Zr2TaS5Se (space group P3m1) | r2SCAN+D3(BJ) | mean atomic volume 22 Å^3/atom